Simulation summary

At the r2SCAN level, KBaNb2O6 (space group Fm-3m) shows a net magnetization of 0.00 μ_B/atom.
According to r2SCAN, Pd2Cu2H (space group P4/mmm) has a net magnetization of 0.00 μ_B/atom.
According to r2SCAN+rVV10, PrYCl6 (space group P-6) (remark: 4f moments left out) has a net magnetization of 0.00 μ_B/atom.
At the r2SCAN level, Tb2NiAsP (space group P6_3/mmc) (remark: 4f moments left out) shows a net magnetization of 0.00 μ_B/atom.
At the r2SCAN level, CaSn2 (space group R-3m) shows a net magnetization of 0.00 μ_B/atom.
According to r2SCAN, BaPt2In2 (space group I4/mmm) has a net magnetization of 0.00 μ_B/atom.
According to r2SCAN+rVV10, PbCl2-type ThS2 (space group Pnma) has a net magnetization of 0.00 μ_B/atom.
According to r2SCAN+rVV10, RbLi4Sb4 (space group Immm) has a net magnetization of 0.00 μ_B/atom.
At the r2SCAN level, OsSiS (space group Pmn2_1) shows a net magnetization of 0.00 μ_B/atom.
According to r2SCAN, (H3O)PbI3 (space group Ama2) has a net magnetization of 0.00 μ_B/atom.
At the r2SCAN level, Pa2O3N (space group P-4m2) shows a net magnetization of 0.17 μ_B/atom.
According to optB86b-vdW, Ge2Sb2TeSe2S2 (space group P-3m1) has a net magnetization of 0.00 μ_B/atom.
At the HSE06+D3 level, Rb6OSe2 (space group P-3m1) shows a net magnetization of 0.00 μ_B/atom.
According to r2SCAN, HfS3 (space group P2_1/m) has a net magnetization of 0.00 μ_B/atom.
At the r2SCAN level, Ag2Al3 (space group P-3m1) shows a net magnetization of 0.00 μ_B/atom.
At the PBE level, YZrBi (space group I4/mmm) shows a net magnetization of 0.00 μ_B/atom.
According to r2SCAN, PdAg4Cd2In2 (space group Fmmm) has a net magnetization of 0.00 μ_B/atom.
At the r2SCAN level, IrPdB (space group Fdd2) shows a net magnetization of 0.00 μ_B/atom.
According to r2SCAN, LiAl(TeO3)2 (space group P2_1/c) has a net magnetization of 0.00 μ_B/atom.
At the r2SCAN level, HfBeAs (space group P4/nmm) shows a net magnetization of 0.00 μ_B/atom.
According to r2SCAN, Tl2SnF6 (space group P-3m1) has a net magnetization of 0.00 μ_B/atom.
At the r2SCAN+rVV10 level, MgAlGe (space group P4/nmm) shows a net magnetization of 0.00 μ_B/atom.
According to r2SCAN+rVV10, LaThBeSi3 (space group C222_1) has a net magnetization of 0.00 μ_B/atom.
According to r2SCAN+rVV10, Li2CN2 (space group I4/mmm) has a net magnetization of 0.00 μ_B/atom.